Simulation summary

TaIr5PtSn [P4/mmm] by r²SCAN -> density 19.80 g/cm³, energy above competing phases 51 meV/atom, cohesive energy 7.04 eV/atom, states at Fermi level 0.42 per eV per atom
La10Dy2Al3Sn [P4/mmm] by isotropic Eliashberg theory in r2SCAN -> superconducting temperature by isotropic Eliashberg theory 10.1 K
CsNb3S6 [P-62m, no. 189] by r²SCAN -> density 3.82 g/cm³, energy above competing phases -10 meV/atom, cohesive energy 5.19 eV/atom, states at Fermi level 0.53 per eV per atom
PbZn2S2 [P3m1, no. 156] by GGA-PBEsol -> volume 22.3 Å³/atom
Na2RhH5 [P4/mmm, no. 123] by r²SCAN -> highest vibration at Γ, without the longitudinal shift 1913 cm⁻¹
SiAsCl2 [C2/m, no. 12] by HSE06 -> calculated least direct gap 3.04 eV
Ca2Pt2Sb [C2/c, no. 15] by r2SCAN, from the optical spectrum -> plasma energy of the free electrons 3.06 eV
akimotoite (MgSiO3) by HSE06, of the electrons alone, at long wavelengths -> birefringence 0.027, refractive index 1.722 [observed: MgSiO3 (clinoenstatite): refractive index 1.66 (at 589 nm, single listed index); MgSiO3 (enstatite, Pbca): size of the birefringence 0.009 (single crystal, at 589 nm, natural gem mineral)]
rock-salt BaO [Fm-3m], gap: HSE06 by the Bethe-Salpeter equation (on r2SCAN's bands) -> binding energy of the lowest singlet exciton by the Bethe-Salpeter equation 0.354 eV, height of the first bright exciton above the lowest singlet 202 meV, separation of the lowest singlet from the first that isn't dark 202 meV, height of the lowest singlet exciton above the lowest triplet 19.7 meV [observed: exciton binding energy 56 meV]
NaZnAs [Pca21, no. 29] by r2SCAN, averaged at 300 K -> mean hole mass 0.53 mₑ
SrPdTl2 [Cmcm, no. 63] by r2SCAN+rVV10 -> density 9.93 g/cm³, energy above competing phases -29 meV/atom, cohesive energy 3.27 eV/atom, states at Fermi level 0.50 per eV per atom
Sc2Rh3Zn [P-3m1, no. 164] by r²SCAN -> volume 15.3 Å³/atom